Simulation summary

| compound | case | theory | remark | result |
|---|---|---|---|---|
| a-Al2O3 (7.2 OH/nm²) | (dimethylamino)dimethyl(3,3,3-trifluoropropyl)silane adsorbed, 1.11 nm² supercell, gas pressure 10 Pa | transition-state theory on optB88-vdW//r²SCAN+rVV10 | not checked against measurements; one patch of a glass that a learned potential made; the slab has a lower form | log10 of the equilibrium fractional coverage by the intact molecule at 250 °C, ignoring reactions -3.1 |
| Si0.5Ge0.5(100)-(2×1), one H on each dimer atom, with 1.6 H nm⁻² subsequently substituted by F | reaction H(surface) + 1/2 F2(g) → F(surface) + 1/2 H2(g), cell area 1.23 nm² | HSE06//r²SCAN+rVV10 | r2SCAN+rVV10 missed its lab check on metals; one random arrangement of the alloy | cumulative average reaction energy up to this coverage, starting from zero -3.76 eV |
| R3m InGaZnO4 with Sn substituted for 6.25% of the In atoms (7.7×10²⁰ cm⁻³) | crystalline, separate Ga and Zn layers, periodic dopants (q = 0), undoped r2SCAN cell, w/o SOC | LAK on r²SCAN geometries | the same calculation in HSE06 missed its lab check | computed doping-induced band gap change between the host-like band edges -0.076 eV |
| the reaction TiF* → Ti* + F* on Si/Ti-terminated C54-TiSi2(131) (axes a < b < c) | - | optB88-vdW//rev-vdW-DF2 | this method puts whole depositions too far uphill | ΔE_rxn (species adsorbed separately) 0.52 eV |